With LAK, we obtain for IrCoPd2As2 (Pmn2_1) a DOS within ~0.4 eV of E_F of 0.354 states/eV per atom.
Calculations on Ta2W2GeSi7 (Cm) with PBE yield a DOS within ~0.4 eV of E_F of 0.233 states/eV per atom.
With PBEsol, we obtain for PdPtCu6 (Fm-3m) a DOS within ~0.4 eV of E_F of 0.373 states/eV per atom.
With LDA, we obtain for V_Al^{×} (11-fold site) in CoAuAl3 (P3m1) (periodic cell with 30 atoms) a DOS within ~0.4 eV of E_F of 0.367 states/eV per atom.